| crystal | space group | system | method | remark | result |
|---|---|---|---|---|---|
| amorphous SiO2 with 4.1 OH per 100 Å² of surface | - | reaction [C4H12NSi]* + Ru(C6H6)(chd) → [C4H12NSi]Ru(C6H6)* + chd (Ru(C6H6)(chd) = (benzene)(1,3-cyclohexadiene)ruthenium) at a full inhibitor layer of bis(dimethylamino)dimethylsilane (bound by SiMe2(NMe2)2 + H* → SiC4H12N* + C2H7N; 2.1 per nm²), less one molecule per cell,, A = 1.45 nm² per cell | ωB97M-V//r2SCAN+rVV10 | not checked against measurements; one patch of a glass that a learned potential made; the reference layer relaxed to a lower form; the slab has a lower form | reaction energy from the separated reactants to the separated products 2.09 eV |
| ZrCp(NMe2)3 adsorbed on bare anatase TiO2(101) | - | associative (non-dissociative) adsorption at 0.52 nm⁻² | ωB97M-V//r2SCAN+rVV10 | not checked against measurements | energy of adsorption, negative when adsorption is favorable -1.92 eV |
| protonolysis reaction MoOCl4(g) + N2H4(g) → MoO(NH2NH)Cl3(g) + HCl(g) | - | - | ωB97M-V//ωB97X-D3(BJ) | this method missed its lab check on activation energies | activation enthalpy at 298 K relative to the separated reactants on the singlet surface -41.9 kJ mol⁻¹ |
| CH3C(O)CHCCHC* on Ir(111) | - | - | rev-vdW-DF2 | - | q_Bader(ads) -0.71 e; ΔWF on adsorption, 1.03 nm² per adsorbate -1.31 eV; harmonic ν_max of the adsorbate 3064 1/cm |
| vacuum-separated Hf0.5Zr0.5O2 (-111) slab containing 5 cation layers and constructed from the monoclinic structure (space group P21/c) | - | alternating Hf and Zr planes, 6 H2O adsorbed per 44 Å² cell on each surface | one-shot HSE06 on r2SCAN+rVV10 orbitals and geometries | not checked against measurements; some molecules are loosely bound and turn easily; sensitive to the arrangement of H | ionization potential change ΔI compared with the bare slab (bulk valence band top to vacuum level, both faces averaged) -1.62 eV |
| H-free amorphous silicon oxycarbide with 9 at.% C (Si42C10O64 model) | - | one CO2 molecule, lowest-energy interstitial site of one cell, centre 2.9 Å from the nearest pristine host atom, shortest contact with the host C···O 2.90 Å | r2SCAN on r2SCAN+rVV10 geometries | not checked against measurements; the glass is a bond-switching model; for the intact gas, which may also react with the glass | E(host + dissolved gas) − E(host) − E(free gas) -0.25 eV |
| bare Cu(100) surface | - | ordered monolayer of the phosphonic acid C2H7O3P (R-PO(OH)2 → RPO3H* + ½ H2, R = ethyl), areal density 3.94 nm⁻², 1-molecule supercell | rev-vdW-DF2 | - | mean number of surface anchoring bonds 3 per molecule; average adsorbate–substrate bond length d(O–Cu) 2.11 angstrom |
| elementary step CH3CHCH* + O* → CH3CHC* + OH* on Co(0001) | - | - | optB88-vdW//rev-vdW-DF2 | not checked against measurements | reaction energy with each species adsorbed separately -0.01 eV |
| gas-phase dissociative electron attachment e⁻ + B(SMe)3 → B(SMe)2⁻ + SMe | - | - | r2SCAN-D4//ωB97X-D3(BJ) | not checked against measurements | thermochemical onset at 0 K 3.21 eV |
| vanadium disilicide | P6222 | O substituting for V in an off-center position | LAK + defect scattering theory | not checked against measurements; only the initial slope, as a whole at.% may add far less | Tr(Δρ0)/(3c) (c → 0) 82.1 μΩ cm per at.% |
| polar orthorhombic (Pca21) HfO2 with Y on 6.25% of the cation sites and compensating vacancies on 1.56% of the O sites | - | fully relaxed at zero stress, one Hf30Y2O63 special quasirandom structure, uniform switching path that exchanges the polar and spacer layers | DFT (r2SCAN) | the same calculation in r2SCAN+rVV10 missed its lab check; another path to the same state is lower; real films switch at far lower fields | forward-switching intrinsic Ec, from the steepest gradient of the energy–polarization path 13.8 MV/cm; backward intrinsic coercive field (maximum-slope estimate from the switching path) 11.7 MV/cm |
| hydrogenated amorphous silicon, with 10% H (modelled as H12Si108) | - | reaction Si-Si + NH3 → Si-NH2 + H-Si of one molecule with one Si-Si bond, at one 2.33 Å bond picked as typical, with the attacked Si bonded to 4 Si, and the leaving Si to 4 Si at angles of 98°, 99° and 102° to the bond, at the transition state | r2SCAN+rVV10 | a learned potential made the glass; other bonds change too | Bader charge on the attacked Si atom 0.15 e; QTAIM charge of the leaving Si atom 0.15 e; atoms-in-molecules (AIM) net charge of the molecule's nitrogen -1.51 e; q_Bader(transferred H) -0.53 e |
| amorphous In-Ga-Zn oxide (In:Ga:Zn = 5:1:6) | - | O atom (neighbours Zn at 1.91 Å (which has 4 O), Zn at 1.97 Å (4 O), Zn at 2.01 Å (5 O), In at 2.30 Å (6 O); 2.37 Å from the defect) with the most spin in its sphere at interstitial H (charge 0; as H on metal; nearest metals Zn at 1.6 Å, Zn at 1.8 Å, Zn at 2.4 Å, Zn at 3.2 Å and Zn at 3.3 Å) | LAK on r2SCAN geometries | a learned potential made the glass; the structure isn't a minimum in HSE06; this form is never the stable one in HSE06 | ¹⁷O a_iso -45.0 MHz; oxygen-17 principal hyperfine parameter A of smallest magnitude -7.0 MHz; intermediate-magnitude principal component of the oxygen-17 hyperfine interaction -7.0 MHz; largest-magnitude ¹⁷O A-tensor principal component -120 MHz |
| molybdenum | Im-3m | migration of the F interstitial, at 1 bar F2, assuming a dilute solution and no compound formation | r2SCAN+rVV10 + harmonic transition-state theory on rescaled r2SCAN geometries and vibrations | not checked against measurements | common logarithm of the permeability coefficient in atoms per metre per second at 100 °C -4.2; common logarithm of the permeability coefficient in atoms per metre per second at 400 °C 5.6; common logarithm of the permeability coefficient in atoms per metre per second at 800 °C 10.2 |
| silicon-I | - | W substitutional, μ_tot(q = 0) = 2 μB, μ_tot(q = -1) = 1 μB | DFT (r2SCAN) | one charge would lose its carrier to a band | ΔQ in the one-dimensional configuration coordinate diagram (0/-1) 0.55 amu^½ Å; largest atomic displacement between the 0 and -1 charge states 0.03 angstrom |
| amorphous Si40O40N18C10H14 cell representing SiOCN with 11 at.% H | - | one H2O molecule | r2SCAN on r2SCAN+rVV10 geometries | not checked against measurements; the glass is a bond-switching model; for the intact gas, which may also react with the glass; in some cells the top is approximate, as no saddle converged | median of ETS − E_gas for permeation over 5 cells (TS: highest point of the easiest path through the glass, gas: free-gas reference state) 0.25 eV; 5-cell median of the bottleneck energy on the easiest diffusion path through the glass, relative to the most stable site 0.85 eV |